* La3RhAl3Sn2 (P-62m): r2SCAN calculated band-gap energy 0.00 eV
* Sr₂Ni₂As₂N (C2/m), germanium incorporated on the arsenic sublattice, substitution level 1/8: rev-vdW-DF2 density of electronic states g(E) within roughly 0.4 eV on either side of the Fermi level 0.602 states/eV per atom
* W₃CrCN₃ (P3m1), neutral interstitial hydrogen, 32 atoms per supercell, pure elements as reference: vdW-DF-cx (remark: doubtful: it includes the strain energy of another functional's geometry) defect formation enthalpy ΔHf 0.99 eV
* (110)-oriented Zr₂Co₂Sn surface (Cmmm), 11.2 Å thick film: LDA calculated band-gap energy 0.00 eV